First-principles data

Within DFT-HSE06, Mn substituting for W in free-standing monolayer 2H-WSe2 (remark: such values missed their lab check) is found to have a transition level above valence band (-1/-2) of 2.27 eV, a transition level below conduction band (-1/-2) of -0.20 eV and a transition level relative to the vacuum level (-1/-2) of -3.20 eV.

nitrogen substituting for oxygen in amorphous indium gallium zinc oxide (In:Ga:Zn = 2:1:3) (where the host O had one 1.87 Å bond to Ga and three bonds to Zn of 1.97, 2.02 and 2.20 Å) was studied in DFT-HSE06 (remark: a learned potential made the glass; not checked against measurements, and a related check on crystals missed; one site in one model), where its transition level above valence band (+1/-1) equals 1.47 eV.

Within DFT-HSE06, substitutional Sn on the Zr site in monoclinic zirconium oxide (space group P21/c) (ground-state structure at each charge state q) (remark: not checked against measurements) is found to have a transition level above valence band (0/-2) of 4.44 eV, a pressure coefficient of the transition level's height above the valence band (0/-2) of 43 meV/GPa and a pressure coefficient of the transition level's depth below the conduction band (0/-2) of -47 meV/GPa.

Within dielectric-dependent range-separated hybrid r2SCAN, Nb on Zr's site in free-standing monolayer 1T-ZrS2 (remark: such values missed their lab check) is found to have a transition level above valence band (+1/0) of 1.58 eV, a transition level below conduction band (+1/0) of 1.28 eV, a transition level relative to the vacuum level (+1/0) of -5.93 eV, a transition level above valence band (0/-1) of 2.13 eV, a transition level below conduction band (0/-1) of 0.73 eV and a transition level relative to the vacuum level (0/-1) of -5.38 eV.

Au in an interstitial position in 4H-silicon carbide (net magnetization 0 μB (q = +1), 1 μB (q = 0), metastable geometry for q = +1) was studied in HISS (remark: one charge is never the lowest (negative U); this method missed its lab check), where its transition level above valence band (+1/0) equals 2.32 eV and its transition level below conduction band (+1/0) equals 1.36 eV.

A vacancy of O in Si2N2O (space group Cmc21) (in its lowest form at each charge) was studied in DD-r2SCAN (remark: not checked against measurements), where its transition level above valence band (+2/0) equals 2.17 eV, its pressure coefficient of the transition level's height above the valence band (+2/0) equals -38 meV/GPa and its pressure coefficient of the transition level's depth below the conduction band (+2/0) equals 102 meV/GPa.

Substitutional Ta on the Nb site in ferroelectric LN (space group R3c) was studied in r2SCAN with HSE06 band edges (remark: spin-orbit coupling matters here, and is left out; less sure for a partly filled d or f shell; the carriers may be the host's own; a charge may not be stable; the host's gap is unsure), where its transition level above valence band (+4/0) equals 0.97 eV and its transition level below conduction band (+4/0) equals 4.06 eV.

Cl_ad on free-standing monolayer PdSe2 (pentagonal) was studied in r2SCAN+rVV10 + SOC (remark: such values missed their lab check), where its transition level above valence band (+1/0) equals -0.23 eV, its transition level below conduction band (+1/0) equals 1.84 eV, its transition level relative to the vacuum level (+1/0) equals -5.84 eV, its transition level above valence band (0/-1) equals 1.07 eV, its transition level below conduction band (0/-1) equals 0.53 eV and its transition level relative to the vacuum level (0/-1) equals -4.53 eV.

Within DD-RSH-CAM, F in an interstitial position in rhombohedral bismuth(III) telluride (remark: a lower state may be missing; spin-orbit coupling matters here, and is left out; this method missed its lab check) is found to have a transition level above valence band (+1/-1) of 0.18 eV and a transition level below conduction band (+1/-1) of 0.52 eV.

Substitutional S on the O site in B-niobia (space group C2/c) (8f site, 2-fold Nb coordination, ⟨d⟩ = 1.94 Å) was studied in DFT-HSE06 (remark: the host's gap is unsure), where its transition level above valence band (+4/0) equals 2.73 eV and its transition level below conduction band (+4/0) equals 1.44 eV.

Substitutional vanadium on the Al site in corundum (aluminium oxide) was studied in DD-RSH-CAM (remark: less sure for a partly filled d or f shell; the host's gap may be too wide; this method missed its lab check), where its transition level above valence band (+2/+1) equals 1.75 eV, its transition level below conduction band (+2/+1) equals 8.23 eV, its transition level above valence band (+1/0) equals 3.24 eV, its transition level below conduction band (+1/0) equals 6.74 eV, its transition level above valence band (0/-1) equals 6.22 eV and its transition level below conduction band (0/-1) equals 3.76 eV.

P on O's site in alpha-quartz SiO2 (space group P3221) (net spin 2 μB at charge +1 and 1 μB at charge 0) was studied in DFT-r2SCAN (remark: the spin is unsure; this method missed its lab check), where its transition level above valence band (+1/0) equals 1.44 eV and its transition level below conduction band (+1/0) equals 5.17 eV.

Substitutional C on the S site in cubic cadmium(II) sulfide (space group F-43m) was studied in r2SCAN with HSE06 band edges (remark: a charge may not be stable), where its transition level above valence band (-1/-2) equals 2.06 eV and its transition level below conduction band (-1/-2) equals 0.05 eV.

Within DFT-HSE06, substitutional Cu on the Pb site in tetragonal lead titanium oxide (remark: less sure for a partly filled d or f shell; the host's gap is unsure; this method missed its lab check) is found to have a transition level above valence band (+1/0) of 0.30 eV, a transition level below conduction band (+1/0) of 2.84 eV, a transition level above valence band (0/-1) of 2.31 eV and a transition level below conduction band (0/-1) of 0.83 eV.

Cu in an interstitial position in tungstenite (tungsten disulphide) (space group P63/mmc) was studied in r2SCAN+rVV10 with HSE06 band edges + a hydrogenic model with r2SCAN's band mass (remark: a lower state may be missing; less sure for a partly filled d or f shell), where its transition level above valence band (+1/0) equals 1.50 eV and its transition level below conduction band (+1/0) equals 0.08 eV.

Sn on Mo's site in free-standing monolayer 2H-MoTe2 was studied in r2SCAN+rVV10 (remark: such values missed their lab check), where its transition level above valence band (-1/-2) equals 1.39 eV, its transition level below conduction band (-1/-2) equals -0.22 eV and its transition level relative to the vacuum level (-1/-2) equals -3.68 eV.

S interstitial within a freestanding 1T-PtS2 monolayer was studied in dielectric-dependent range-separated hybrid r2SCAN (remark: the same atoms are lower as another defect; such values missed their lab check), where its transition level above valence band (0/-1) equals 2.32 eV, its transition level below conduction band (0/-1) equals 0.84 eV and its transition level relative to the vacuum level (0/-1) equals -4.94 eV.

Within DFT-HSE06, a N-on-Si antisite defect in beta-silicon nitride (space group P63/m) (net magnetization 0 μB (q = -3), 1 μB (q = -4), metastable geometry for q = -3) (remark: one charge is never the lowest (negative U); the same atoms are lower as another defect; an unsure charge correction) is found to have a transition level above valence band (-3/-4) of 4.30 eV and a transition level below conduction band (-3/-4) of 1.47 eV.

Fe on Ga's site in zinc-blende GaAs (space group F-43m) was studied in r2SCAN with HSE06 band edges (remark: spin-orbit coupling matters here, and is left out; less sure for a partly filled d or f shell; this method missed its lab check), where its transition level above valence band (0/-1) equals 0.66 eV and its transition level below conduction band (0/-1) equals 0.70 eV. As measured, GaAs (F-43m) has a defect level above the valence band of 0.52 eV (for Fe, acceptor, deep) and a defect level below the conduction band of 0.85 eV (for Fe, 218 K, acceptor, substitutional, DLOS).

interstitial O in non-crystalline In2O3 (site optimized at q = 0 to a peroxide unit, with In neighbors 2.23, 2.31 and 2.49 Å from one O and 2.16 and 2.43 Å from the other) was studied in DFT-r2SCAN (remark: a learned potential made the glass; not checked against measurements, and a related check on crystals missed; one site in one model), where its transition level above valence band (0/-2) equals 0.74 eV.

Within DD-r2SCAN, C in an interstitial position complexed with a substitutional B dopant in diamond cubic silicon (ground-state structure at each charge state q) (remark: one charge would lose its carrier to a band) is found to have a transition level above valence band (+1/0) of -0.01 eV, a pressure coefficient of the transition level's height above the valence band (+1/0) of 10 meV/GPa and a pressure coefficient of the transition level's depth below the conduction band (+1/0) of -27 meV/GPa.

Li on Ga's site next to a vacancy of N in wurtzite GaN (space group P63mc) (net spin 1 μB at charge 0 and 0 μB at charge -1, in a metastable form at charge -1) was studied in DD-r2SCAN (remark: one charge is never the lowest (negative U)), where its transition level above valence band (0/-1) equals 1.50 eV and its transition level below conduction band (0/-1) equals 2.19 eV.

Substitutional Cd on the Cu site in cuprite (dicopper oxide) was studied in DFT-HSE06 (remark: spin-orbit coupling matters here, and is left out; this method missed its lab check), where its transition level above valence band (+1/0) equals 1.28 eV and its transition level below conduction band (+1/0) equals 0.76 eV.

Substitutional Si on the Ga site in rhombohedral ZnInGaO4 (indium gallium zinc oxide) (space group R3m) was studied in r2SCAN with HSE06 band edges + a hydrogenic model with r2SCAN's band mass (remark: the host's gap may be too narrow; this method missed its lab check), where its transition level above valence band (+1/0) equals 3.00 eV and its transition level below conduction band (+1/0) equals 0.03 eV.

Within rev-vdW-DF2, Cl-for-Bi substitution in a freestanding monolayer of BiOCl (remark: one charge is never the lowest in HSE06 (negative U); such values missed their lab check) is found to have a transition level above valence band (+2/+1) of 0.11 eV, a transition level below conduction band (+2/+1) of 2.64 eV, a transition level relative to the vacuum level (+2/+1) of -7.55 eV, a transition level above valence band (+1/0) of 0.08 eV, a transition level below conduction band (+1/0) of 2.67 eV and a transition level relative to the vacuum level (+1/0) of -7.58 eV.

Within DFT-HSE06, Pt substituting for S in free-standing monolayer 2H-MoS2 (remark: such values missed their lab check) is found to have a transition level above valence band (+1/0) of -0.25 eV, a transition level below conduction band (+1/0) of 2.48 eV, a transition level relative to the vacuum level (+1/0) of -6.63 eV, a transition level above valence band (0/-1) of 2.23 eV, a transition level below conduction band (0/-1) of -0.01 eV and a transition level relative to the vacuum level (0/-1) of -4.15 eV.

Interstitial N in rutile SnO2 (space group P42/mnm) was studied in r2SCAN with HSE06 band edges (remark: a lower state may be missing; a charge may not be stable; the host's gap may be too narrow), where its transition level above valence band (+2/+1) equals 1.52 eV, its transition level below conduction band (+2/+1) equals 1.33 eV, its transition level above valence band (+1/0) equals 1.71 eV and its transition level below conduction band (+1/0) equals 1.14 eV.

Within rev-vdW-DF2, Si_Hf defect in a free-standing 1T-HfS2 monolayer (remark: such values missed their lab check) is found to have a transition level above valence band (+2/0) of -0.36 eV, a transition level below conduction band (+2/0) of 1.58 eV and a transition level relative to the vacuum level (+2/0) of -6.88 eV.

a vacancy of S in free-standing monolayer PdS2 (pentagonal) was studied in rev-vdW-DF2 (remark: such values missed their lab check), where its transition level above valence band (-1/-2) equals 2.01 eV, its transition level below conduction band (-1/-2) equals -0.71 eV and its transition level relative to the vacuum level (-1/-2) equals -3.77 eV.

Ni interstitial within a freestanding 1T-PtSe2 monolayer was studied in dielectric-dependent range-separated hybrid r2SCAN (remark: the same atoms are lower as another defect; such values missed their lab check), where its transition level above valence band (+1/0) equals 0.40 eV, its transition level below conduction band (+1/0) equals 2.07 eV and its transition level relative to the vacuum level (+1/0) equals -6.04 eV.

Substitutional Ag on the Si site in tetragonal GeSi3 (space group P-4m2) (ordered alloy, 2g site coordinated by 2 Si and 2 Ge, mean distance 2.38 Å) was studied in DFT-HSE06 (remark: less sure for a partly filled d or f shell; this method missed its lab check), where its transition level above valence band (+1/0) equals 0.24 eV, its transition level below conduction band (+1/0) equals 0.68 eV, its transition level above valence band (0/-1) equals 0.57 eV and its transition level below conduction band (0/-1) equals 0.35 eV.

Within DD-RSH-CAM, Ru in an interstitial position in cubic In4AsP3 (space group P-43m) (alloy with an ordered atomic arrangement) (remark: a lower state may be missing; less sure for a partly filled d or f shell; this method missed its lab check) is found to have a transition level above valence band (+1/0) of 0.94 eV and a transition level below conduction band (+1/0) of 0.23 eV.